Relaxed structures from a DFT study of these cases:
- MoOCl4 adsorbed on hydroxylated rutile SnO2(110), with 4.7 terminal OH and 4.7 bridging OH per nm²
- the reaction O-H* + MoOCl4 → O-MoOCl3* + HCl on hydroxylated rutile SnO2(110), with 4.7 terminal OH and 4.7 bridging OH per nm²
- the reaction O-H* + MoOCl4 → O-MoCl4(OH)* on hydroxylated rutile SnO2(110), with 4.7 terminal OH and 4.7 bridging OH per nm²

They can include metastable forms and reference structures, such as a clean host or a free molecule. Learned potentials proposed many of the starting structures, and made any amorphous part.

A slab (Cl4H24MoO109Sn48), relaxed in r2SCAN+rVV10 with the first 90 atoms held:
186
Lattice="11.7086 0 0 4.0184 10.9974 0 0 0 35" pbc="T T F"
H 0.828 0.143 6.003
H 3.453 1.976 6.006
H 6.062 3.806 6
H 8.692 5.643 6.003
H 11.317 7.475 6.007
H 13.927 9.304 6.001
O 2.922 1.295 6.444
O 5.537 3.125 6.444
O 8.164 4.962 6.444
O 10.786 6.794 6.445
O 13.402 8.622 6.445
O 4.319 10.459 6.444
H 6.565 1.755 6.693
H 9.187 3.588 6.692
H 11.807 5.422 6.694
H 2.718 7.256 6.695
H 5.341 9.089 6.694
H 7.963 10.921 6.693
O 7.095 1.01 7.107
O 9.716 2.843 7.107
O 12.337 4.676 7.109
O 3.249 6.51 7.108
O 5.871 8.343 7.108
O 8.492 10.176 7.108
O 9.669 0.12 8.24
O 12.29 1.953 8.241
O 3.202 3.786 8.242
O 5.824 5.618 8.24
O 8.445 7.452 8.241
O 11.066 9.284 8.242
Sn 2.659 1.777 8.392
Sn 5.279 3.61 8.392
Sn 7.901 5.443 8.391
Sn 10.522 7.275 8.392
Sn 13.143 9.109 8.392
Sn 4.056 10.942 8.392
Sn 8.5 1.793 8.464
Sn 11.122 3.626 8.466
Sn 2.034 5.459 8.466
Sn 4.655 7.292 8.465
Sn 7.277 9.125 8.466
Sn 9.898 10.958 8.466
O 4.719 1.633 8.638
O 7.339 3.466 8.635
O 9.961 5.299 8.638
O 12.582 7.132 8.638
O 3.494 8.965 8.635
O 6.116 10.798 8.637
O 7.262 0.776 9.745
O 9.883 2.609 9.745
O 12.504 4.442 9.746
O 3.417 6.274 9.746
O 6.038 8.107 9.745
O 8.659 9.94 9.746
O 11.658 0.071 10.449
O 2.571 1.904 10.45
O 5.192 3.738 10.449
O 7.813 5.57 10.449
O 10.434 7.403 10.45
O 13.056 9.236 10.45
Sn 1.314 0.911 11.747
O 5.114 1.058 11.712
Sn 3.936 2.744 11.747
O 7.735 2.891 11.712
Sn 6.556 4.577 11.747
O 10.356 4.724 11.713
Sn 9.178 6.41 11.747
O 12.977 6.557 11.713
Sn 11.799 8.243 11.747
O 3.89 8.39 11.713
Sn 14.42 10.076 11.748
O 6.511 10.223 11.714
Sn 7.173 0.904 11.802
Sn 9.794 2.737 11.802
Sn 12.415 4.57 11.802
Sn 3.328 6.403 11.802
Sn 5.949 8.236 11.802
Sn 8.57 10.069 11.802
O 9.226 0.759 11.857
O 11.847 2.592 11.857
O 2.76 4.425 11.858
O 5.381 6.258 11.858
O 8.002 8.091 11.858
O 10.623 9.924 11.857
O 2.657 1.782 13.054
O 5.278 3.615 13.054
O 7.899 5.448 13.054
O 10.52 7.28 13.054
O 13.141 9.114 13.054
O 4.054 10.947 13.054
O 7.123 0.977 13.848
O 9.744 2.809 13.848
O 12.365 4.642 13.849
O 3.277 6.475 13.848
O 5.898 8.308 13.847
O 8.521 10.142 13.847
O 9.641 0.165 15.043
O 12.262 1.998 15.044
O 3.176 3.831 15.044
O 5.796 5.664 15.043
O 8.418 7.496 15.044
O 11.039 9.33 15.044
Sn 11.694 0.02 15.1
Sn 2.607 1.853 15.099
Sn 5.229 3.686 15.1
Sn 7.849 5.519 15.1
Sn 10.471 7.352 15.099
Sn 13.092 9.185 15.1
Sn 5.845 0.014 15.155
O 4.666 1.699 15.19
Sn 8.466 1.846 15.154
O 7.288 3.532 15.191
Sn 11.087 3.679 15.156
O 9.908 5.365 15.19
Sn 13.708 5.512 15.155
O 12.53 7.198 15.191
Sn 4.62 7.344 15.153
O 3.442 9.031 15.19
Sn 7.242 9.178 15.152
O 6.063 10.864 15.19
O 5.987 8.182 16.449
O 8.608 10.014 16.449
O 7.212 0.853 16.454
O 9.83 2.682 16.453
O 12.453 4.516 16.453
O 3.365 6.35 16.453
O 11.603 0.148 17.157
O 2.517 1.982 17.155
O 5.142 3.813 17.156
O 7.76 5.643 17.156
O 10.384 7.478 17.155
O 13.003 9.313 17.158
O 5.06 1.12 18.255
O 7.687 2.954 18.279
O 10.305 4.787 18.256
O 12.927 6.62 18.268
O 3.84 8.452 18.266
O 6.461 10.285 18.257
Sn 1.282 0.96 18.434
Sn 3.902 2.795 18.434
Sn 6.523 4.627 18.439
Sn 9.145 6.46 18.433
Sn 11.765 8.293 18.436
Sn 14.386 10.125 18.438
Sn 7.12 0.977 18.511
Sn 9.746 2.811 18.51
Sn 12.364 4.643 18.511
Sn 3.278 6.476 18.511
Sn 5.901 8.306 18.503
Sn 8.519 10.142 18.505
O 9.2 0.804 18.675
O 11.821 2.632 18.661
O 2.733 4.468 18.664
O 5.354 6.3 18.661
O 7.978 8.134 18.655
O 10.597 9.966 18.659
O 2.687 1.743 19.792
O 5.305 3.576 19.794
O 7.927 5.416 19.794
O 10.55 7.242 19.793
O 13.172 9.074 19.795
O 4.092 10.894 19.792
H 3.217 0.997 20.206
H 5.833 2.825 20.205
H 8.459 4.675 20.212
H 11.082 6.495 20.204
H 13.703 8.329 20.209
H 4.631 10.143 20.192
O 5.658 8.802 20.448
O 6.82 1.447 20.456
O 9.513 3.333 20.455
O 12.091 5.118 20.459
O 3.021 6.966 20.46
O 8.261 10.625 20.455
H 6.263 0.771 20.871
H 11.524 4.452 20.875
H 2.5 6.285 20.909
H 5.131 8.135 20.91
H 7.731 9.943 20.893
H 9.063 2.635 20.953
Cl 9.253 0.552 22.332
Cl 12.029 2.044 22.342
O 4.203 9.935 22.769
Mo 11.207 0.254 23.495
Cl 13.92 10.355 25.149
Cl 0.972 0.808 25.159

A slab (H24O108Sn48), relaxed in r2SCAN+rVV10 with the first 90 atoms held:
180
Lattice="11.7086 0 0 4.0184 10.9974 0 0 0 35" pbc="T T F"
H 0.828 0.143 6.003
H 3.453 1.976 6.006
H 6.062 3.806 6
H 8.692 5.643 6.003
H 11.317 7.475 6.007
H 13.927 9.304 6.001
O 2.922 1.295 6.444
O 5.537 3.125 6.444
O 8.164 4.962 6.444
O 10.786 6.794 6.445
O 13.402 8.622 6.445
O 4.319 10.459 6.444
H 6.565 1.755 6.693
H 9.187 3.588 6.692
H 11.807 5.422 6.694
H 2.718 7.256 6.695
H 5.341 9.089 6.694
H 7.963 10.921 6.693
O 7.095 1.01 7.107
O 9.716 2.843 7.107
O 12.337 4.676 7.109
O 3.249 6.51 7.108
O 5.871 8.343 7.108
O 8.492 10.176 7.108
O 9.669 0.12 8.24
O 12.29 1.953 8.241
O 3.202 3.786 8.242
O 5.824 5.619 8.24
O 8.445 7.452 8.241
O 11.066 9.284 8.242
Sn 2.659 1.777 8.392
Sn 5.279 3.61 8.392
Sn 7.901 5.443 8.391
Sn 10.522 7.275 8.392
Sn 13.143 9.109 8.392
Sn 4.056 10.942 8.392
Sn 8.5 1.793 8.464
Sn 11.122 3.626 8.466
Sn 2.034 5.459 8.466
Sn 4.655 7.292 8.465
Sn 7.277 9.125 8.466
Sn 9.898 10.958 8.466
O 4.719 1.633 8.638
O 7.339 3.466 8.635
O 9.961 5.299 8.638
O 12.582 7.132 8.639
O 3.494 8.965 8.635
O 6.116 10.798 8.637
O 7.262 0.776 9.745
O 9.883 2.609 9.745
O 12.504 4.442 9.746
O 3.417 6.274 9.745
O 6.038 8.107 9.745
O 8.659 9.94 9.746
O 11.658 0.071 10.449
O 2.571 1.904 10.45
O 5.192 3.738 10.449
O 7.813 5.571 10.449
O 10.434 7.403 10.45
O 13.055 9.236 10.45
Sn 1.314 0.911 11.747
O 5.114 1.058 11.712
Sn 3.936 2.744 11.747
O 7.735 2.891 11.712
Sn 6.556 4.577 11.747
O 10.356 4.724 11.713
Sn 9.178 6.41 11.747
O 12.977 6.557 11.713
Sn 11.799 8.243 11.747
O 3.89 8.39 11.713
Sn 14.42 10.076 11.748
O 6.511 10.223 11.714
Sn 7.173 0.905 11.802
Sn 9.794 2.737 11.802
Sn 12.415 4.57 11.802
Sn 3.328 6.403 11.802
Sn 5.949 8.236 11.802
Sn 8.57 10.069 11.802
O 9.226 0.759 11.857
O 11.847 2.592 11.857
O 2.76 4.425 11.857
O 5.381 6.258 11.858
O 8.002 8.091 11.858
O 10.623 9.924 11.857
O 2.657 1.782 13.054
O 5.278 3.615 13.054
O 7.899 5.448 13.054
O 10.52 7.281 13.055
O 13.141 9.114 13.055
O 4.054 10.947 13.054
O 7.122 0.977 13.845
O 9.741 2.81 13.85
O 12.357 4.642 13.843
O 3.287 6.468 13.839
O 8.525 10.123 13.85
O 5.917 8.3 13.852
O 9.637 0.164 15.039
O 12.26 2.005 15.033
Sn 5.844 0.01 15.144
Sn 11.696 0.018 15.1
Sn 2.601 1.843 15.11
Sn 5.228 3.679 15.097
O 3.171 3.827 15.057
Sn 7.851 5.514 15.102
Sn 13.707 5.509 15.123
O 5.797 5.66 15.051
Sn 4.633 7.348 15.14
Sn 10.474 7.35 15.098
O 8.419 7.493 15.067
Sn 13.106 9.184 15.112
O 11.052 9.327 15.074
O 4.662 1.696 15.193
Sn 8.468 1.845 15.157
O 7.287 3.529 15.187
Sn 11.084 3.677 15.156
O 9.91 5.364 15.188
O 12.537 7.198 15.193
O 3.448 9.022 15.167
Sn 7.238 9.174 15.182
O 6.068 10.857 15.163
O 7.205 0.854 16.443
O 12.438 4.56 16.444
O 3.356 6.363 16.419
O 8.621 10.01 16.447
O 9.823 2.706 16.465
O 5.956 8.181 16.485
O 11.616 0.119 17.121
O 2.485 1.946 17.167
O 5.145 3.802 17.152
O 7.773 5.625 17.16
O 10.421 7.439 17.16
O 13.082 9.283 17.189
O 6.476 10.277 18.232
O 5.062 1.113 18.251
O 7.682 2.957 18.285
O 10.326 4.802 18.342
Sn 3.889 2.762 18.401
Sn 6.524 4.616 18.435
Sn 3.303 6.441 18.438
Sn 9.145 6.459 18.442
O 12.973 6.641 18.377
Sn 11.777 8.311 18.41
O 3.812 8.394 18.435
Sn 1.244 0.919 18.501
Sn 7.113 0.982 18.494
Sn 9.754 2.802 18.532
Sn 12.376 4.637 18.491
Sn 8.513 10.132 18.503
Sn 14.439 10.162 18.506
O 2.744 4.455 18.578
O 7.994 8.118 18.623
Sn 5.9 8.318 18.575
O 10.591 9.963 18.638
O 9.169 0.815 18.652
O 11.827 2.666 18.652
O 5.341 6.273 18.683
O 2.7 1.758 19.804
O 5.28 3.574 19.793
O 7.925 5.407 19.798
O 10.561 7.278 19.799
O 13.099 9.142 19.825
O 4.065 10.934 19.762
H 3.227 1.015 20.219
H 5.802 2.833 20.212
H 8.454 4.66 20.212
H 11.083 6.573 20.246
O 6.832 1.376 20.464
O 9.469 3.284 20.477
O 12.326 5.118 20.486
O 5.89 8.593 20.543
H 12.686 9.71 20.488
O 8.271 10.593 20.457
O 2.974 6.38 20.609
H 5.215 9.274 20.694
H 6.195 0.739 20.824
H 2.14 5.835 20.753
H 7.692 9.915 20.847
H 8.939 2.599 20.91
H 11.934 4.41 21.014
H 3.706 5.968 21.085

A slab (Cl3H23MoO109Sn48), relaxed in r2SCAN+rVV10 with the first 90 atoms held:
184
Lattice="11.7086 0 0 4.0184 10.9974 0 0 0 35" pbc="T T F"
H 0.828 0.143 6.003
H 3.453 1.976 6.006
H 6.062 3.806 6
H 8.692 5.643 6.003
H 11.317 7.475 6.007
H 13.927 9.304 6.001
O 2.922 1.295 6.444
O 5.537 3.125 6.444
O 8.164 4.962 6.444
O 10.786 6.794 6.445
O 13.402 8.622 6.445
O 4.319 10.459 6.444
H 6.565 1.755 6.693
H 9.187 3.588 6.692
H 11.807 5.422 6.694
H 2.718 7.256 6.695
H 5.341 9.089 6.694
H 7.963 10.921 6.693
O 7.095 1.01 7.107
O 9.716 2.843 7.107
O 12.337 4.676 7.109
O 3.249 6.51 7.108
O 5.871 8.343 7.108
O 8.492 10.176 7.108
O 9.669 0.12 8.24
O 12.29 1.953 8.241
O 3.202 3.786 8.242
O 5.824 5.619 8.24
O 8.445 7.452 8.241
O 11.066 9.284 8.242
Sn 2.659 1.777 8.392
Sn 5.279 3.61 8.392
Sn 7.901 5.443 8.391
Sn 10.522 7.275 8.392
Sn 13.143 9.109 8.392
Sn 4.056 10.942 8.392
Sn 8.5 1.793 8.464
Sn 11.122 3.626 8.466
Sn 2.034 5.459 8.466
Sn 4.655 7.292 8.465
Sn 7.277 9.125 8.466
Sn 9.898 10.958 8.466
O 4.719 1.633 8.638
O 7.339 3.466 8.635
O 9.961 5.299 8.638
O 12.582 7.132 8.639
O 3.494 8.965 8.635
O 6.116 10.798 8.637
O 7.262 0.776 9.745
O 9.883 2.609 9.745
O 12.504 4.442 9.746
O 3.417 6.274 9.745
O 6.038 8.107 9.745
O 8.659 9.94 9.746
O 11.658 0.071 10.449
O 2.571 1.904 10.45
O 5.192 3.738 10.449
O 7.813 5.571 10.449
O 10.434 7.403 10.45
O 13.055 9.236 10.45
Sn 1.314 0.911 11.747
O 5.114 1.058 11.712
Sn 3.936 2.744 11.747
O 7.735 2.891 11.712
Sn 6.556 4.577 11.747
O 10.356 4.724 11.713
Sn 9.178 6.41 11.747
O 12.977 6.557 11.713
Sn 11.799 8.243 11.747
O 3.89 8.39 11.713
Sn 14.42 10.076 11.748
O 6.511 10.223 11.714
Sn 7.173 0.905 11.802
Sn 9.794 2.737 11.802
Sn 12.415 4.57 11.802
Sn 3.328 6.403 11.802
Sn 5.949 8.236 11.802
Sn 8.57 10.069 11.802
O 9.226 0.759 11.857
O 11.847 2.592 11.857
O 2.76 4.425 11.857
O 5.381 6.258 11.858
O 8.002 8.091 11.858
O 10.623 9.924 11.857
O 2.657 1.782 13.054
O 5.278 3.615 13.054
O 7.899 5.448 13.054
O 10.52 7.281 13.055
O 13.141 9.114 13.055
O 4.054 10.947 13.054
O 7.121 0.973 13.847
O 9.743 2.809 13.848
O 12.36 4.642 13.844
O 3.281 6.46 13.839
O 5.915 8.297 13.844
O 8.537 10.127 13.849
O 9.641 0.162 15.045
O 12.263 2.003 15.036
O 5.796 5.663 15.048
Sn 11.7 0.016 15.101
Sn 2.601 1.84 15.116
Sn 5.229 3.679 15.099
O 3.17 3.824 15.07
Sn 7.851 5.513 15.103
Sn 13.706 5.507 15.136
Sn 4.626 7.343 15.125
Sn 10.475 7.348 15.099
O 8.419 7.494 15.058
Sn 7.247 9.176 15.15
Sn 13.107 9.184 15.113
O 11.05 9.327 15.085
Sn 5.845 0.011 15.16
O 4.661 1.695 15.193
Sn 8.47 1.845 15.156
O 7.288 3.53 15.185
Sn 11.086 3.675 15.156
O 9.909 5.364 15.189
O 12.536 7.198 15.194
O 3.451 9.018 15.156
O 6.073 10.853 15.157
O 7.205 0.859 16.441
O 12.438 4.556 16.446
O 3.36 6.373 16.428
O 9.828 2.7 16.46
O 5.962 8.197 16.453
O 8.592 10.011 16.457
O 11.652 0.087 17.122
O 2.491 1.905 17.182
O 5.146 3.807 17.151
O 7.761 5.646 17.162
O 10.406 7.446 17.16
O 13.104 9.268 17.187
O 5.056 1.105 18.229
O 7.689 2.962 18.265
O 10.324 4.8 18.32
Sn 3.893 2.759 18.401
Sn 6.529 4.61 18.446
Sn 9.149 6.451 18.446
O 12.971 6.638 18.354
Sn 11.783 8.306 18.404
O 3.845 8.398 18.449
O 6.472 10.241 18.395
Sn 1.233 0.922 18.535
Sn 7.114 0.988 18.493
Sn 9.755 2.799 18.53
Sn 12.373 4.639 18.497
Sn 3.299 6.437 18.458
Sn 5.901 8.291 18.496
Sn 8.532 10.127 18.52
Sn 14.439 10.166 18.509
O 9.165 0.816 18.624
O 11.828 2.671 18.638
O 2.742 4.451 18.567
O 10.606 9.959 18.594
O 5.352 6.283 18.665
O 7.975 8.115 18.672
O 2.692 1.779 19.814
O 5.285 3.56 19.776
O 7.934 5.408 19.797
O 10.559 7.284 19.793
O 13.109 9.128 19.811
O 15.721 10.986 19.769
H 5.812 2.829 20.211
H 8.457 4.663 20.225
H 3.194 1.079 20.299
H 11.078 6.58 20.252
O 6.831 1.388 20.45
O 9.479 3.299 20.467
O 12.298 5.137 20.478
H 12.732 9.65 20.53
O 8.482 10.666 20.466
O 2.965 6.426 20.582
O 5.781 8.386 20.572
H 6.163 0.763 20.783
H 2.15 5.882 20.77
H 8.991 2.608 20.935
H 11.904 4.437 21.015
H 8.247 9.965 21.084
H 3.719 6.134 21.151
Cl 5.495 5.967 22.21
Mo 5.966 8.332 22.328
Cl 5.813 10.624 22.535
O 7.584 8.155 22.701
Cl 4.527 8.231 24.136

A slab (Cl4H24MoO109Sn48), relaxed in r2SCAN+rVV10 with the first 90 atoms held:
186
Lattice="11.7086 0 0 4.0184 10.9974 0 0 0 35" pbc="T T F"
H 0.828 0.143 6.003
H 3.453 1.976 6.006
H 6.062 3.806 6
H 8.692 5.643 6.003
H 11.317 7.475 6.007
H 13.927 9.304 6.001
O 2.922 1.295 6.444
O 5.537 3.125 6.444
O 8.164 4.962 6.444
O 10.786 6.794 6.445
O 13.402 8.622 6.445
O 4.319 10.459 6.444
H 6.565 1.755 6.693
H 9.187 3.588 6.692
H 11.807 5.422 6.694
H 2.718 7.256 6.695
H 5.341 9.089 6.694
H 7.963 10.921 6.693
O 7.095 1.01 7.107
O 9.716 2.843 7.107
O 12.337 4.676 7.109
O 3.249 6.51 7.108
O 5.871 8.343 7.108
O 8.492 10.176 7.108
O 9.669 0.12 8.24
O 12.29 1.953 8.241
O 3.202 3.786 8.242
O 5.824 5.619 8.24
O 8.445 7.452 8.241
O 11.066 9.284 8.242
Sn 2.659 1.777 8.392
Sn 5.279 3.61 8.392
Sn 7.901 5.443 8.391
Sn 10.522 7.275 8.392
Sn 13.143 9.109 8.392
Sn 4.056 10.942 8.392
Sn 8.5 1.793 8.464
Sn 11.122 3.626 8.466
Sn 2.034 5.459 8.466
Sn 4.655 7.292 8.465
Sn 7.277 9.125 8.466
Sn 9.898 10.958 8.466
O 4.719 1.633 8.638
O 7.339 3.466 8.635
O 9.961 5.299 8.638
O 12.582 7.132 8.639
O 3.494 8.965 8.635
O 6.116 10.798 8.637
O 7.262 0.776 9.745
O 9.883 2.609 9.745
O 12.504 4.442 9.746
O 3.417 6.274 9.745
O 6.038 8.107 9.745
O 8.659 9.94 9.746
O 11.658 0.071 10.449
O 2.571 1.904 10.45
O 5.192 3.738 10.449
O 7.813 5.571 10.449
O 10.434 7.403 10.45
O 13.055 9.236 10.45
Sn 1.314 0.911 11.747
O 5.114 1.058 11.712
Sn 3.936 2.744 11.747
O 7.735 2.891 11.712
Sn 6.556 4.577 11.747
O 10.356 4.724 11.713
Sn 9.178 6.41 11.747
O 12.977 6.557 11.713
Sn 11.799 8.243 11.747
O 3.89 8.39 11.713
Sn 14.42 10.076 11.748
O 6.511 10.223 11.714
Sn 7.173 0.905 11.802
Sn 9.794 2.737 11.802
Sn 12.415 4.57 11.802
Sn 3.328 6.403 11.802
Sn 5.949 8.236 11.802
Sn 8.57 10.069 11.802
O 9.226 0.759 11.857
O 11.847 2.592 11.857
O 2.76 4.425 11.857
O 5.381 6.258 11.858
O 8.002 8.091 11.858
O 10.623 9.924 11.857
O 2.657 1.782 13.054
O 5.278 3.615 13.054
O 7.899 5.448 13.054
O 10.52 7.281 13.055
O 13.141 9.114 13.055
O 4.054 10.947 13.054
O 7.125 0.966 13.845
O 9.753 2.803 13.846
O 12.369 4.63 13.848
O 3.28 6.466 13.844
O 5.908 8.303 13.846
O 8.526 10.135 13.85
O 5.797 5.665 15.046
Sn 11.698 0.014 15.108
O 9.647 0.156 15.066
Sn 2.61 1.845 15.101
Sn 8.469 1.842 15.148
O 12.265 1.994 15.068
Sn 5.233 3.681 15.097
O 3.176 3.827 15.059
Sn 7.853 5.515 15.099
Sn 13.708 5.506 15.147
Sn 4.625 7.343 15.135
Sn 10.475 7.346 15.102
O 8.419 7.496 15.058
Sn 13.096 9.177 15.106
O 11.041 9.325 15.063
Sn 5.843 0.009 15.164
O 4.667 1.696 15.178
O 7.29 3.531 15.178
Sn 11.09 3.681 15.165
O 9.91 5.363 15.174
O 12.535 7.192 15.179
O 3.447 9.024 15.184
Sn 7.245 9.176 15.153
O 6.064 10.856 15.181
O 7.211 0.853 16.44
O 9.834 2.679 16.438
O 3.355 6.38 16.44
O 12.446 4.556 16.461
O 5.956 8.21 16.458
O 8.58 10.022 16.46
O 5.152 3.81 17.145
O 7.766 5.648 17.149
O 11.651 0.074 17.18
O 2.536 1.926 17.157
O 10.421 7.442 17.159
O 13.05 9.241 17.17
O 5.067 1.111 18.223
O 7.694 2.947 18.244
O 10.305 4.774 18.225
Sn 3.92 2.773 18.417
Sn 6.547 4.604 18.428
Sn 9.159 6.444 18.435
O 12.989 6.631 18.413
O 6.451 10.257 18.405
Sn 1.288 0.959 18.46
Sn 7.128 0.966 18.5
Sn 9.752 2.801 18.497
Sn 12.367 4.638 18.535
Sn 3.309 6.423 18.477
Sn 5.914 8.279 18.508
Sn 11.769 8.28 18.462
O 3.843 8.418 18.462
Sn 8.535 10.134 18.527
Sn 14.379 10.12 18.455
O 9.197 0.81 18.586
O 11.833 2.634 18.607
O 2.737 4.437 18.577
O 5.373 6.279 18.617
O 7.984 8.122 18.647
O 10.603 9.952 18.578
O 11.666 0.05 19.774
O 2.691 1.769 19.795
O 5.308 3.578 19.78
O 7.938 5.404 19.782
O 10.553 7.225 19.797
O 13.064 9.232 19.776
H 5.841 2.835 20.204
H 8.46 4.671 20.222
H 11.073 6.462 20.218
H 3.181 1.067 20.295
O 6.848 1.458 20.433
O 9.514 3.293 20.441
O 11.99 5.076 20.455
O 5.785 8.432 20.545
O 8.482 10.683 20.456
O 3.259 6.307 20.575
H 13.462 8.957 20.65
H 4.248 10.694 20.646
H 6.253 0.8 20.831
H 11.409 4.402 20.842
H 9.033 2.608 20.927
H 4.077 5.939 20.977
H 3.115 7.169 21.112
H 8.315 9.97 21.087
Cl 14.789 8.716 22.119
Mo 6.044 8.481 22.323
Cl 5.717 10.829 22.337
Cl 5.702 6.134 22.392
O 7.71 8.516 22.435
Cl 5.46 8.489 24.547
